Calculated properties

Q: What does r2SCAN+rVV10 give for Rb4TlCl5 [I4/m]?
A: The elastic constant (C16) is 8.5 GPa.

Q: What does r2SCAN+rVV10 give for CuSb6O8(SO4)2 [P-1]?
A: The elastic constant (C44) is 15.4 GPa, the elastic constant (C55) is 20.0 GPa, the elastic constant (C66) is 34.6 GPa, the elastic constant (C14) is -2.7 GPa, the elastic constant (C15) is -6.9 GPa and the elastic constant (C16) is -4.1 GPa.